chalcopyrite LGSe was studied in PBEsol+D3, where its electron band mass equals 0.23 m0.
Within PBE+D3(BJ), orthorhombic SiC$_3$ (Imm2, no. 44) (ε_[100] = +2%, uniaxial) is found to have an electron band mass of 0.41 m0.
Within GGA-PBEsol, tetragonal strontium lead zirconium oxide (SrPbZr$_2$O$_6$) (I$\bar{4}$2m, no. 121) (biaxially strained by -1.5% in the (001) plane) (remark: doubtful) is found to have an electron band mass of 0.50 m0.
Within GGA-PBEsol, Sn3GeO8 (C2/m) (+3% biaxial strain in the (001) plane) is found to have an electron band mass of 0.16 m0.
rhombohedral magnesium zinc oxide (MgZnO$_2$) (R$\bar{3}$m, no. 166) (ε_[0001] = +2.4%, uniaxial) was studied in GGA-PBEsol, where its electron band mass equals 0.25 m0.
orthorhombic cadmium metasilicate (CdSiO$_3$) (Pmn2$_1$, no. 31) (keeping the ZnSiO$_3$ lattice) was studied in r²SCAN, where its electron band mass equals 0.46 m0.
Within DFT-LDA, orthorhombic scandium yttrium aluminum nitride (ScYAlN$_3$) (Imm2, no. 44) (remark: doubtful) is found to have an electron band mass of 0.26 m0.
monoclinic Se$_5$Te (C2, no. 5) (biaxially strained by -1.5% in the (010) plane) was studied in PBE+D3(BJ) (remark: doubtful), where its electron band mass equals 0.28 m0.
Within optB88-vdW, an isolated sheet of copper aluminum ditelluride (CuAlTe$_2$) (in-plane uniaxial ε = +6%, ⊥ shortest lattice translation) is found to have an electron band mass of 0.21 m0.
Within PBE+D3(BJ), trigonal MgSr$_2$BaGe$_2$O$_8$ (P$\bar{3}$m1, no. 164) ((0001) in-plane biaxial strain of -4.5%, no out-of-plane cell relaxation) is found to have an electron band mass of 0.40 m0.
Within r²SCAN, Sn2CO6 (C2) is found to have an electron band mass of 0.42 m0.
germanium disulfide-II (biaxially strained by -0.5% in the (110) plane) was studied in DFT-LDA, where its electron band mass equals 0.64 m0.
Within PBE+D3(BJ), tetragonal Ga$_2$Ca$_3$O$_5$Cl$_2$ (I4/mmm, no. 139) is found to have an electron band mass of 0.39 m0.
Within GGA-PBE, Cd2ZnSeTe2 (Imm2) (+1% biaxial strain in the (100) plane) is found to have an electron band mass of 0.05 m0.
Within PBE+D3(BJ), orthorhombic Mg$_2$H$_2$SiO$_5$ (Imm2, no. 44) is found to have an electron band mass of 0.47 m0.
monoclinic yttrium indium aluminum nitride (Y$_6$InAlN$_8$) (C2/m, no. 12) was studied in GGA-PBEsol (remark: doubtful), where its electron band mass equals 0.29 m0.
orthorhombic calcium lanthanum niobium oxide (Ca$_2$LaNbO$_6$) (Pmm2, no. 25) was studied in GGA-PBEsol, where its electron band mass equals 0.63 m0.
Within GGA-PBEsol, tetragonal lead hafnium titanium oxide (Pb$_2$HfTiO$_6$) (P4/mmm, no. 123) (9 GPa) (remark: doubtful) is found to have an electron band mass of 0.71 m0.
Within PBE+D3(BJ), hexagonal W$_2$Se$_3$Te (P$\bar{6}$m2, no. 187) (P3m1 configuration, 15% heteroatomic pairs) is found to have an electron band mass of 0.42 m0.
monoclinic lithium gold oxide (LiAu$_7$O$_4$) (C2/m, no. 12) was studied in GGA-PBEsol, where its electron band mass equals 2.00 m0.
Within GGA-PBEsol, tetragonal rubidium tetrachloroplatinate (No. 123) is found to have an electron band mass of 0.95 m0.
Within GGA-PBE, trigonal lanthanum yttrium lutetium oxide (LaY$_2$LuO$_6$) (P3m1, no. 156) is found to have an electron band mass of 1.71 m0.
K2S2O4ClF (Pm) (-1% uniaxial strain along [100]) was studied in r²SCAN (remark: doubtful), where its electron band mass equals 0.46 m0.
Experiment gives Si3N4 (amorphous) an electron mass of 0.5 m_e (film, approximate value). β-silicon nitride (P6$_3$/m, no. 176) was studied in GFN1-xTB (tight binding), where its electron band mass equals 1.26 m0.